K<sub>2</sub>AcLuSe<sub>4</sub> in P2/m, monoclinic | GGA-PBEsol (remark: doubtful) | average electron effective mass: 0.48 m_0
TiSeHI in R3m, rhombohedral | r²SCAN | average electron effective mass: 1.06 m_0
BeCd<sub>2</sub>ZnTe<sub>4</sub> in R3m, rhombohedral | r²SCAN | average electron effective mass: 0.13 m_0
RbNaS in P-6m2, hexagonal | MS2 | average electron effective mass: 0.32 m_0
CsAgLi2Sn2S4 in Cm | GGA-PBEsol (remark: doubtful) | average electron effective mass: 0.82 m_0
NaMgBi in R-3m, rhombohedral | GGA-PBEsol (remark: doubtful: the gap is so narrow that the bands may be inverted) | average electron effective mass: 0.03 m_0
CsZnSbBr4Cl2 in C2 | r²SCAN | average electron effective mass: 1.26 m_0
BeCdZnS<sub>3</sub> in Cm, monoclinic | LDA | average electron effective mass: 0.20 m_0
Cd<sub>4</sub>ZnSSe<sub>4</sub> in R3m, rhombohedral | r²SCAN | average electron effective mass: 0.11 m_0
RbCdIrBr<sub>5</sub>Cl in P1, triclinic | TM (remark: doubtful) | average electron effective mass: 3.01 m_0
Ag2CdGeCl6 in R3 | GGA-PBEsol | average electron effective mass: 0.96 m_0
KBC in P6<sub>3</sub>/mmc, hexagonal | HSE | average electron effective mass: 0.30 m_0